Calculated properties

Compound & Space group & System & Functional & Remark & Result & experimental value \\
\hline
Y11Nb3O24 & P1 & (-112) surface, ending in O over 3 O, from the bulk band edges & r²SCAN & - & electron affinity 2.7 eV & - \\
(001) PrTeCl surface & #129 & Te-terminated, with Pr beneath, from the bulk band edges & HSE & 4f levels left out & ionization potential 6.0 eV & - \\
MgCdTe2 & Pmc21 & Li on Mg's site & r²SCAN+rVV10 with HSE06 band edges & - & transition level above valence band (0/-1) 0.24 eV; transition level below conduction band (0/-1) 2.17 eV & - \\
(001) nickel(II) perrhenate surface & #12 & O-terminated, with Re beneath & r²SCAN+U+rVV10 & - & moment within spheres of topmost atoms (Ni) 1.73 μB & - \\
(10-10) Nb3VSe6 surface & #182 & terminated by half a plane of Nb2Se4, with Nb2VSe4 beneath & r²SCAN & - & tensile surface stress averaged over directions 0.6 N/m & - \\
CuInHfS4 & #74 & Mg replacing Cu & HSE & further charges may be stable & transition level above valence band (+1/0) 1.29 eV; transition level below conduction band (+1/0) 0.01 eV & - \\
delafossite YCuO2 & #166 & Mg replacing Cu & r²SCAN with HSE06 band edges & - & transition level above valence band (-2/-3) 3.61 eV; transition level below conduction band (-2/-3) 0.31 eV & - \\
zinc-blende GaN & F-43m & Zn on Ga's site, in the growth that favours it most & r²SCAN with HSE06 band edges & further charges may be stable & formation energy with Fermi level at valence band top (charge -1) 3.18 eV & - \\
BaPO3F & P21/c & (100) surface, ending in Ba over O & r²SCAN & - & outer atoms move out from slab middle (Ba) -0.30 Å & - \\
B1 magnesium monoxide & - & Na-vacancy pair (Na_Mg–V_Mg) & HSE & - & transition level above valence band (+1/0) 0.31 eV; transition level below conduction band (+1/0) 6.23 eV; transition level above valence band (0/-1) 0.66 eV; transition level below conduction band (0/-1) 5.88 eV; transition level above valence band (-1/-2) 1.35 eV; transition level below conduction band (-1/-2) 5.19 eV & - \\
Ba3P2Se8 & P21/c & interstitial H & r²SCAN+rVV10 with HSE06 band edges & - & unpaired electrons (charge +1) 0.00; unpaired electrons (charge 0) 1; unpaired electrons (charge -1) 0.00 & - \\
Bi3B5O12 & #62 & Si replacing B, 4c site (0.2, 0.25, 0.99), most favorable growth conditions for this defect & r²SCAN+rVV10 with HSE06 band edges & - & formation energy with Fermi level at valence band top (charge +1) -2.02 eV; formation energy with Fermi level at valence band top (charge 0) 1.68 eV; formation energy with Fermi level at valence band top (charge -1) 5.82 eV & - \\
zinc-blende GaP & F-43m & N on P's site next to Si on Ga's site & HSE & - & binding energy (positive if they attract) (N_P(0) + Si_Ga(+1) → N_P–Si_Ga(+1)) -0.07 eV; binding energy (positive if they attract) (N_P(0) + Si_Ga(+1) + e⁻ → N_P–Si_Ga(0)) 0.40 eV; binding energy (positive if they attract) (N_P(0) + Si_Ga(+1) + 2 e⁻ → N_P–Si_Ga(-1)) 0.80 eV & - \\
(11-20) cadmium(II) selenide surface & #186 & CdSe-terminated, with CdSe beneath, from the bulk band edges & r²SCAN+rVV10 & - & ionization potential 6.0 eV & CdSe (wurtzite, P63mc): ionisation energy = 6.62 eV (photothreshold) \\
(001) Nd10Au3As8O10 surface & #87 & Nd-terminated, with 4 Nd beneath & r²SCAN & - & work function 3.8 eV & - \\
CaAlO(BO3) & #37 & (130)-oriented surface, O-terminated, with Ca (out of CaB), B (out of CaB), O and 3 O beneath & r²SCAN & - & outer atoms move out from slab middle (O) 0.05 Å & - \\
AgZrO(AsO4) & C2/c & (100) surface, ending in O over O and AgZrOAs & r²SCAN & - & surface energy 0.6 J/m2 & - \\
(0001) CeCuAl surface & #189 & Cu2Al3-terminated, with Ce3Cu beneath & r²SCAN & - & work function 4.3 eV & - \\
PbLa2Br2 & #164 & - & r²SCAN+rVV10 & - & formation energy -1.6 eV/atom & - \\
ErPdTl & P-62m & (10-10) surface, ending in half a plane of ErPdTl over Tl & r²SCAN & - & surface energy 1.2 J/m2 & - \\
(10-10) Ba3ZrSn2O9 surface & #164 & terminated by half a plane of O, with BaSnO, 2 O and BaZrO beneath, from the bulk band edges & r²SCAN & - & ionization potential 6.4 eV & - \\
smithsonite (zinc(II) carbonate) & #167 & vacancy on the Zn sublattice & r²SCAN with HSE06 band edges & further charges may be stable & transition level above valence band (-1/-2) 1.62 eV; transition level below conduction band (-1/-2) 4.21 eV & - \\
(100) bismuth indate surface & #62 & terminated by 2 O, with BiO beneath, from the bulk band edges & r²SCAN & - & ionization potential 6.1 eV & - \\
(110) alpha-germanium surface & - & Ge-terminated, with Ge beneath, from the bulk band edges & HSE & - & ionization potential 4.8 eV & Ge (Fd-3m): ionisation energy = 4.8 eV (300 K, photoelectric threshold) \\